Relaxed structures from a DFT study of Mn on Zr's site at the prismatic ⟨a⟩ edge dislocation in Zr (P63/mmc)

They can include metastable forms and reference structures, such as a clean host or a free molecule. Learned potentials proposed many of the starting structures, and made any amorphous part.

The defect in the dipole's cell (MnZr647, net moment 3.5 μB), relaxed in PBEsol with the first 418 atoms held:
648
Lattice="42.8226 0 0 1.4974 33.2304 0 0 0 10.2462" pbc="T T T"
Zr 22.397 1.718 0.001
Zr 19.105 1.843 0.001
Zr 42.098 1.768 0.001
Zr 2.595 1.905 0.001
Zr 5.899 1.98 0.001
Zr 9.207 1.999 0
Zr 12.515 1.992 0
Zr 15.815 1.95 0.001
Zr 24.057 4.397 0.002
Zr 40.414 4.427 0.001
Zr 20.778 4.509 0.001
Zr 0.894 4.551 0.001
Zr 17.471 4.646 0.001
Zr 4.231 4.682 0.001
Zr 7.544 4.727 0
Zr 10.853 4.735 0
Zr 14.162 4.714 0.001
Zr 28.981 7.032 0.002
Zr 32.212 7.011 0.002
Zr 35.45 7.041 0.002
Zr 25.745 7.098 0.002
Zr 38.702 7.116 0.001
Zr 22.488 7.199 0.002
Zr 41.988 7.227 0.001
Zr 19.185 7.325 0.002
Zr 2.51 7.369 0
Zr 5.886 7.537 -0.001
Zr 15.815 7.493 0.002
Zr 9.193 7.571 0
Zr 12.492 7.559 0
Zr 27.467 9.833 0.002
Zr 30.615 9.784 0.002
Zr 33.768 9.786 0.002
Zr 36.917 9.84 0.002
Zr 24.33 9.92 0.002
Zr 40.05 9.937 0.001
Zr 21.213 10.041 0.002
Zr 43.151 10.082 0
Zr 18.153 10.219 0.001
Zr 3.355 10.304 0
Zr 6.324 10.525 0
Zr 15.158 10.459 0
Zr 9.267 10.57 -0.001
Zr 12.204 10.558 0.001
Zr 29.077 12.608 0.002
Zr 32.178 12.577 0.002
Zr 35.278 12.61 0.002
Zr 25.98 12.685 0.002
Zr 38.373 12.695 0.002
Zr 22.896 12.801 0.002
Zr 41.447 12.831 0.001
Zr 1.659 13.036 0
Zr 19.847 12.976 0.001
Zr 4.687 13.236 0
Zr 16.818 13.181 0.001
Zr 7.727 13.33 0
Zr 10.751 13.344 0
Zr 13.777 13.309 0.001
Zr 24.507 15.57 0.001
Zr 21.46 15.733 0.001
Zr 42.86 15.772 0.001
Zr 18.414 15.911 0.001
Zr 3.085 15.954 0
Zr 15.351 16.044 0
Zr 6.154 16.076 0
Zr 9.221 16.135 0
Zr 12.281 16.124 0
Zr 23.054 18.491 0.001
Zr 1.485 18.677 0.001
Zr 19.999 18.65 0.001
Zr 4.565 18.797 0
Zr 16.923 18.771 0
Zr 7.654 18.88 0
Zr 10.747 18.906 0
Zr 13.839 18.861 0
Zr 21.606 21.376 0
Zr 2.952 21.513 0.001
Zr 18.519 21.497 0
Zr 6.061 21.604 0
Zr 12.302 21.647 0
Zr 15.416 21.59 0
Zr 9.18 21.653 0
Zr 20.145 24.205 0
Zr 4.434 24.31 0.001
Zr 17.028 24.303 0
Zr 7.579 24.374 0
Zr 10.735 24.395 0
Zr 13.888 24.37 0
Zr 18.805 26.991 0
Zr 5.873 27.066 0.001
Zr 9.109 27.109 0
Zr 12.341 27.111 0
Zr 15.57 27.069 0
Zr 20.538 29.638 0
Zr 4.163 29.723 0.001
Zr 17.263 29.738 0
Zr 7.441 29.791 0
Zr 10.717 29.817 0
Zr 13.992 29.8 0
Zr 22.217 32.285 0.001
Zr 2.478 32.367 0.001
Zr 18.929 32.405 0.001
Zr 5.774 32.464 0.001
Zr 9.064 32.509 0
Zr 12.359 32.514 0
Zr 15.648 32.483 0.001
Zr 20.722 0.927 2.562
Zr 0.959 1.019 2.562
Zr 17.437 1.04 2.562
Zr 4.252 1.104 2.562
Zr 7.548 1.144 2.562
Zr 10.858 1.146 2.562
Zr 14.158 1.115 2.562
Zr 25.674 3.481 2.563
Zr 22.4 3.577 2.563
Zr 42.074 3.641 2.563
Zr 19.111 3.702 2.562
Zr 2.565 3.772 2.562
Zr 5.868 3.815 2.562
Zr 9.192 3.811 2.562
Zr 12.52 3.81 2.562
Zr 15.829 3.793 2.562
Zr 30.59 6.118 2.563
Zr 33.822 6.127 2.563
Zr 24.126 6.227 2.563
Zr 27.36 6.154 2.563
Zr 37.06 6.177 2.563
Zr 20.871 6.325 2.563
Zr 40.314 6.259 2.563
Zr 0.78 6.364 2.562
Zr 4.149 6.444 2.561
Zr 7.514 6.436 2.561
Zr 10.855 6.436 2.562
Zr 14.204 6.439 2.563
Zr 17.565 6.43 2.563
Zr 32.183 8.837 2.564
Zr 25.886 8.916 2.563
Zr 29.029 8.854 2.564
Zr 35.339 8.866 2.564
Zr 38.481 8.937 2.563
Zr 22.765 9.011 2.563
Zr 41.598 9.038 2.562
Zr 19.672 9.122 2.563
Zr 1.852 9.156 2.561
Zr 7.788 9.242 2.561
Zr 10.742 9.245 2.56
Zr 13.693 9.245 2.559
Zr 4.849 9.253 2.56
Zr 16.643 9.253 2.563
Zr 27.494 11.63 2.563
Zr 30.61 11.58 2.564
Zr 33.733 11.583 2.563
Zr 36.851 11.641 2.563
Zr 24.39 11.719 2.563
Zr 39.957 11.738 2.563
Zr 21.299 11.835 2.563
Zr 43.042 11.869 2.562
Zr 3.256 12.031 2.561
Zr 18.245 11.991 2.562
Zr 6.252 12.135 2.561
Zr 9.245 12.12 2.561
Zr 12.247 12.128 2.562
Zr 15.234 12.129 2.562
Zr 25.983 14.445 2.563
Zr 22.905 14.56 2.562
Zr 41.419 14.58 2.563
Zr 19.847 14.716 2.562
Zr 1.649 14.751 2.562
Zr 4.686 14.91 2.562
Zr 16.806 14.877 2.562
Zr 7.721 14.977 2.562
Zr 10.741 14.984 2.562
Zr 13.764 14.97 2.562
Zr 24.488 17.296 2.563
Zr 21.44 17.472 2.562
Zr 18.396 17.64 2.562
Zr 3.083 17.668 2.562
Zr 6.146 17.778 2.561
Zr 9.209 17.829 2.561
Zr 12.265 17.821 2.561
Zr 15.333 17.754 2.562
Zr 20.008 20.408 2.561
Zr 16.929 20.532 2.562
Zr 4.534 20.555 2.562
Zr 7.631 20.631 2.562
Zr 13.832 20.615 2.561
Zr 10.731 20.654 2.562
Zr 18.584 23.295 2.561
Zr 6 23.404 2.562
Zr 12.303 23.443 2.561
Zr 15.45 23.387 2.561
Zr 9.15 23.45 2.561
Zr 20.449 26.014 2.561
Zr 4.234 26.131 2.562
Zr 17.187 26.119 2.561
Zr 7.483 26.199 2.562
Zr 10.718 26.221 2.562
Zr 13.95 26.192 2.561
Zr 18.88 28.819 2.561
Zr 5.808 28.908 2.562
Zr 15.611 28.906 2.561
Zr 9.079 28.956 2.562
Zr 12.346 28.957 2.561
Zr 20.542 31.496 2.562
Zr 4.143 31.59 2.562
Zr 17.265 31.596 2.562
Zr 7.425 31.656 2.562
Zr 10.708 31.683 2.562
Zr 13.991 31.662 2.562
Zr 22.397 1.718 5.124
Zr 19.105 1.843 5.124
Zr 42.098 1.768 5.124
Zr 2.595 1.905 5.124
Zr 5.899 1.98 5.124
Zr 9.207 1.999 5.123
Zr 12.515 1.992 5.123
Zr 15.815 1.95 5.124
Zr 24.057 4.397 5.125
Zr 40.414 4.427 5.124
Zr 20.778 4.509 5.124
Zr 0.894 4.551 5.124
Zr 17.471 4.646 5.124
Zr 4.231 4.682 5.124
Zr 7.544 4.728 5.123
Zr 10.853 4.735 5.123
Zr 14.162 4.714 5.124
Zr 28.981 7.032 5.125
Zr 32.212 7.011 5.125
Zr 35.45 7.041 5.125
Zr 25.745 7.098 5.125
Zr 38.702 7.116 5.125
Zr 22.489 7.199 5.125
Zr 41.988 7.227 5.124
Zr 19.185 7.325 5.125
Zr 2.51 7.369 5.123
Zr 5.886 7.537 5.122
Zr 15.815 7.493 5.125
Zr 9.193 7.571 5.123
Zr 12.492 7.559 5.123
Zr 27.467 9.833 5.125
Zr 30.615 9.784 5.125
Zr 33.768 9.786 5.125
Zr 36.917 9.84 5.125
Zr 24.33 9.92 5.125
Zr 40.05 9.937 5.124
Zr 21.213 10.041 5.125
Zr 43.151 10.082 5.123
Zr 18.153 10.219 5.124
Zr 3.355 10.304 5.123
Zr 6.324 10.525 5.123
Zr 15.158 10.459 5.123
Zr 9.267 10.57 5.123
Zr 12.204 10.558 5.124
Zr 29.077 12.608 5.125
Zr 32.178 12.577 5.125
Zr 35.278 12.609 5.125
Zr 25.98 12.685 5.125
Zr 38.373 12.694 5.125
Zr 22.896 12.801 5.125
Zr 41.447 12.831 5.124
Zr 1.659 13.036 5.123
Zr 19.847 12.975 5.125
Zr 4.687 13.236 5.123
Zr 16.818 13.181 5.124
Zr 7.727 13.33 5.123
Zr 10.75 13.344 5.123
Zr 13.776 13.309 5.124
Zr 24.507 15.57 5.124
Zr 21.46 15.733 5.124
Zr 42.86 15.772 5.124
Zr 18.414 15.911 5.124
Zr 3.085 15.954 5.123
Zr 15.351 16.044 5.124
Zr 6.154 16.076 5.123
Zr 9.221 16.135 5.123
Zr 12.281 16.124 5.123
Zr 23.054 18.491 5.124
Zr 1.485 18.677 5.124
Zr 19.999 18.65 5.124
Zr 4.565 18.797 5.123
Zr 16.923 18.771 5.124
Zr 7.654 18.88 5.123
Zr 10.747 18.906 5.123
Zr 13.839 18.861 5.123
Zr 21.606 21.376 5.123
Zr 2.952 21.513 5.124
Zr 18.519 21.497 5.123
Zr 6.061 21.604 5.123
Zr 12.302 21.647 5.123
Zr 15.416 21.59 5.123
Zr 9.18 21.653 5.123
Zr 20.145 24.205 5.123
Zr 4.434 24.31 5.124
Zr 17.028 24.303 5.123
Zr 7.579 24.374 5.123
Zr 10.735 24.395 5.123
Zr 13.888 24.37 5.123
Zr 18.805 26.991 5.123
Zr 5.873 27.066 5.124
Zr 9.109 27.109 5.123
Zr 12.341 27.111 5.123
Zr 15.57 27.069 5.123
Zr 20.538 29.638 5.123
Zr 4.163 29.723 5.124
Zr 17.263 29.738 5.123
Zr 7.441 29.791 5.123
Zr 10.717 29.817 5.123
Zr 13.992 29.8 5.123
Zr 22.217 32.285 5.124
Zr 2.478 32.367 5.124
Zr 18.929 32.405 5.124
Zr 5.774 32.464 5.124
Zr 9.064 32.509 5.124
Zr 12.359 32.514 5.123
Zr 15.648 32.483 5.124
Zr 20.722 0.927 7.685
Zr 0.959 1.019 7.685
Zr 17.437 1.04 7.685
Zr 4.252 1.104 7.685
Zr 7.547 1.144 7.685
Zr 10.857 1.146 7.685
Zr 14.158 1.115 7.685
Zr 25.674 3.481 7.686
Zr 22.4 3.577 7.686
Zr 42.074 3.641 7.686
Zr 19.111 3.702 7.685
Zr 2.565 3.772 7.686
Zr 5.868 3.815 7.685
Zr 9.192 3.811 7.685
Zr 12.52 3.81 7.685
Zr 15.829 3.793 7.685
Zr 30.59 6.118 7.686
Zr 33.822 6.127 7.686
Zr 24.126 6.227 7.686
Zr 27.36 6.154 7.686
Zr 37.06 6.177 7.686
Zr 20.871 6.325 7.686
Zr 40.314 6.259 7.686
Zr 0.78 6.364 7.685
Zr 4.149 6.444 7.684
Zr 7.513 6.436 7.684
Zr 10.855 6.436 7.685
Zr 14.203 6.439 7.686
Zr 17.565 6.43 7.686
Zr 32.183 8.837 7.687
Zr 25.886 8.916 7.686
Zr 29.029 8.854 7.687
Zr 35.339 8.866 7.687
Zr 38.481 8.937 7.686
Zr 22.765 9.011 7.686
Zr 41.598 9.038 7.685
Zr 19.672 9.122 7.686
Zr 1.852 9.156 7.684
Zr 7.788 9.242 7.684
Zr 10.742 9.245 7.683
Zr 13.693 9.245 7.682
Zr 4.849 9.253 7.683
Zr 16.643 9.253 7.686
Zr 27.495 11.63 7.686
Zr 30.61 11.58 7.687
Zr 33.733 11.583 7.687
Zr 36.851 11.641 7.686
Zr 24.39 11.719 7.686
Zr 39.957 11.738 7.686
Zr 21.299 11.835 7.686
Zr 43.042 11.869 7.685
Zr 3.256 12.031 7.684
Zr 18.245 11.991 7.685
Zr 6.252 12.135 7.684
Zr 9.245 12.12 7.684
Zr 12.247 12.129 7.685
Zr 15.234 12.129 7.685
Zr 25.983 14.445 7.686
Zr 22.905 14.56 7.686
Zr 41.419 14.58 7.686
Zr 19.847 14.716 7.685
Zr 1.649 14.751 7.685
Zr 4.686 14.91 7.685
Zr 16.806 14.877 7.685
Zr 7.721 14.977 7.685
Zr 10.741 14.984 7.685
Zr 13.764 14.969 7.685
Zr 24.488 17.296 7.686
Zr 21.44 17.472 7.685
Zr 18.396 17.64 7.685
Zr 3.083 17.668 7.685
Zr 6.146 17.778 7.684
Zr 9.209 17.829 7.684
Zr 12.265 17.821 7.684
Zr 15.333 17.754 7.685
Zr 20.008 20.408 7.684
Zr 16.929 20.532 7.684
Zr 4.534 20.555 7.685
Zr 7.631 20.631 7.685
Zr 13.832 20.615 7.684
Zr 10.731 20.654 7.685
Zr 18.584 23.295 7.684
Zr 6 23.404 7.685
Zr 12.303 23.443 7.684
Zr 15.45 23.387 7.684
Zr 9.15 23.45 7.684
Zr 20.449 26.014 7.684
Zr 4.234 26.131 7.685
Zr 17.187 26.119 7.684
Zr 7.483 26.199 7.685
Zr 10.719 26.221 7.684
Zr 13.95 26.192 7.684
Zr 18.88 28.819 7.685
Zr 5.808 28.908 7.685
Zr 15.611 28.906 7.684
Zr 9.079 28.956 7.684
Zr 12.346 28.957 7.685
Zr 20.542 31.496 7.685
Zr 4.143 31.59 7.685
Zr 17.265 31.596 7.685
Zr 7.425 31.656 7.685
Zr 10.708 31.683 7.685
Zr 13.991 31.662 7.685
Zr 25.675 1.619 0.002
Zr 28.945 1.567 0.001
Zr 32.231 1.557 -0.001
Zr 35.518 1.589 0.001
Zr 38.797 1.657 0.001
Zr 27.323 4.316 0.002
Zr 30.588 4.274 0.002
Zr 33.858 4.282 0.001
Zr 37.132 4.338 0.001
Zr 30.642 15.411 0.002
Zr 33.694 15.406 0.001
Zr 27.571 15.462 0.001
Zr 36.753 15.475 0.002
Zr 39.819 15.588 0.001
Zr 29.133 18.248 0.003
Zr 26.093 18.334 0
Zr 32.166 18.261 0.002
Zr 35.163 18.273 0.002
Zr 38.212 18.339 0.003
Zr 41.249 18.513 0
Zr 24.656 21.221 0.002
Zr 33.649 21.188 0.046
Zr 39.633 21.231 0
Zr 42.682 21.392 0.002
Zr 26.257 23.973 0
Zr 29.2 23.979 0.011
Zr 35.087 24.038 0.036
Zr 38.012 23.978 0.005
Zr 23.235 24.094 0.001
Zr 41.032 24.103 0.001
Zr 1.306 24.213 0.002
Zr 25.401 26.789 0.001
Zr 28.791 26.782 0.004
Zr 32.155 26.79 0.044
Zr 35.419 26.822 0.012
Zr 38.777 26.779 0.007
Zr 22.07 26.892 0.001
Zr 42.157 26.884 0.001
Zr 2.622 26.988 0.001
Zr 27.131 29.419 0.006
Zr 30.449 29.411 0.005
Zr 37.067 29.423 0.007
Zr 23.835 29.507 0.002
Zr 40.366 29.463 0.005
Zr 43.69 29.61 0.001
Zr 28.792 32.101 0
Zr 32.086 32.096 0.002
Zr 38.687 32.139 0.001
Zr 25.508 32.17 0.002
Zr 41.979 32.225 0.003
Zr 27.299 0.732 2.562
Zr 30.586 0.72 2.562
Zr 33.875 0.732 2.562
Zr 24.014 0.807 2.562
Zr 37.163 0.775 2.562
Zr 40.462 0.88 2.562
Zr 28.943 3.426 2.563
Zr 32.221 3.419 2.563
Zr 35.498 3.45 2.563
Zr 38.776 3.522 2.562
Zr 32.161 14.324 2.564
Zr 29.071 14.364 2.563
Zr 35.253 14.362 2.564
Zr 38.339 14.458 2.564
Zr 30.627 17.111 2.563
Zr 33.681 17.096 2.563
Zr 27.554 17.17 2.563
Zr 36.742 17.185 2.563
Zr 39.814 17.305 2.563
Zr 42.86 17.496 2.562
Zr 29.125 19.909 2.563
Zr 32.152 19.902 2.562
Zr 35.16 19.923 2.562
Zr 26.084 20.021 2.562
Zr 38.208 20.025 2.563
Zr 23.055 20.228 2.561
Zr 41.23 20.238 2.563
Zr 1.452 20.432 2.563
Zr 30.681 22.614 2.562
Zr 27.733 22.733 2.564
Zr 36.534 22.672 2.563
Zr 33.587 22.907 2.565
Zr 24.751 22.986 2.562
Zr 39.51 22.974 2.564
Zr 21.698 23.17 2.561
Zr 42.56 23.184 2.563
Zr 2.857 23.315 2.563
Zr 30.53 25.604 2.561
Zr 36.98 25.646 2.562
Zr 27.163 25.713 2.561
Mn 33.798 25.786 2.557
Zr 23.773 25.89 2.561
Zr 40.432 25.894 2.563
Zr 43.775 26.027 2.563
Zr 28.827 28.493 2.562
Zr 32.145 28.485 2.562
Zr 35.36 28.496 2.562
Zr 38.679 28.544 2.562
Zr 25.487 28.566 2.562
Zr 22.164 28.705 2.562
Zr 42.047 28.704 2.563
Zr 2.528 28.823 2.562
Zr 30.449 31.224 2.563
Zr 33.742 31.234 2.562
Zr 27.144 31.263 2.562
Zr 37.03 31.253 2.562
Zr 40.335 31.336 2.562
Zr 23.841 31.368 2.562
Zr 43.668 31.484 2.562
Zr 25.675 1.619 5.123
Zr 28.945 1.567 5.125
Zr 32.231 1.557 5.126
Zr 35.517 1.588 5.125
Zr 38.797 1.657 5.124
Zr 27.323 4.316 5.125
Zr 30.588 4.274 5.125
Zr 33.858 4.282 5.125
Zr 37.132 4.337 5.125
Zr 30.642 15.412 5.125
Zr 33.694 15.406 5.126
Zr 27.571 15.462 5.125
Zr 36.753 15.475 5.125
Zr 39.819 15.588 5.125
Zr 29.133 18.248 5.123
Zr 26.093 18.334 5.126
Zr 32.165 18.261 5.122
Zr 35.163 18.273 5.123
Zr 38.212 18.339 5.123
Zr 41.249 18.513 5.125
Zr 27.662 21.092 5.129
Zr 30.647 21.086 5.134
Zr 36.635 21.091 5.135
Zr 24.656 21.221 5.122
Zr 33.648 21.184 5.079
Zr 39.633 21.232 5.128
Zr 42.682 21.392 5.125
Zr 26.257 23.973 5.124
Zr 29.2 23.979 5.117
Zr 35.088 24.035 5.104
Zr 38.012 23.978 5.124
Zr 23.235 24.094 5.123
Zr 41.031 24.103 5.127
Zr 1.306 24.213 5.124
Zr 25.401 26.789 5.123
Zr 28.793 26.782 5.119
Zr 32.155 26.79 5.078
Zr 35.418 26.82 5.11
Zr 38.776 26.779 5.118
Zr 22.07 26.892 5.123
Zr 42.157 26.884 5.125
Zr 2.622 26.988 5.124
Zr 27.131 29.419 5.119
Zr 30.45 29.411 5.121
Zr 33.755 29.433 5.138
Zr 37.066 29.422 5.117
Zr 23.835 29.507 5.122
Zr 40.366 29.463 5.12
Zr 43.69 29.61 5.124
Zr 28.792 32.101 5.125
Zr 32.087 32.096 5.123
Zr 35.396 32.106 5.127
Zr 38.687 32.138 5.124
Zr 25.508 32.17 5.123
Zr 41.979 32.225 5.123
Zr 32.121 23.991 5.155
Zr 27.292 0.735 7.686
Zr 30.577 0.72 7.686
Zr 33.879 0.735 7.686
Zr 24.01 0.809 7.685
Zr 37.168 0.779 7.685
Zr 40.465 0.882 7.685
Zr 28.942 3.427 7.686
Zr 32.219 3.42 7.686
Zr 35.499 3.451 7.686
Zr 38.778 3.523 7.686
Zr 32.159 14.324 7.687
Zr 29.07 14.363 7.686
Zr 35.255 14.363 7.686
Zr 38.339 14.457 7.686
Zr 30.626 17.107 7.686
Zr 33.679 17.103 7.686
Zr 27.556 17.171 7.686
Zr 36.744 17.182 7.686
Zr 39.812 17.308 7.686
Zr 42.859 17.496 7.685
Zr 29.127 19.908 7.685
Zr 32.163 19.892 7.685
Zr 35.151 19.924 7.685
Zr 26.08 20.027 7.685
Zr 38.204 20.023 7.686
Zr 23.054 20.229 7.684
Zr 41.233 20.241 7.686
Zr 1.452 20.432 7.686
Zr 30.681 22.658 7.687
Zr 33.611 22.677 7.684
Zr 36.538 22.731 7.688
Zr 27.733 22.752 7.687
Zr 24.748 22.984 7.685
Zr 39.519 22.982 7.687
Zr 21.697 23.169 7.684
Zr 42.566 23.185 7.686
Zr 2.859 23.315 7.686
Zr 27.146 25.726 7.684
Zr 30.48 25.672 7.685
Zr 33.758 25.704 7.685
Zr 37.032 25.713 7.685
Zr 23.767 25.89 7.684
Zr 40.438 25.902 7.686
Zr 43.777 26.028 7.686
Zr 28.784 28.512 7.686
Zr 32.084 28.473 7.686
Zr 35.411 28.516 7.685
Zr 25.474 28.573 7.685
Zr 38.707 28.561 7.685
Zr 22.162 28.705 7.685
Zr 42.052 28.709 7.685
Zr 2.529 28.824 7.685
Zr 30.435 31.227 7.686
Zr 33.732 31.245 7.685
Zr 27.127 31.267 7.685
Zr 37.043 31.26 7.685
Zr 40.347 31.341 7.685
Zr 23.834 31.371 7.685
Zr 43.671 31.486 7.685
Zr 27.662 21.092 10.244
Zr 30.647 21.083 10.237
Zr 36.636 21.09 10.237
Zr 32.121 23.992 10.232
Zr 33.755 29.434 10.234
Zr 35.396 32.106 10.245
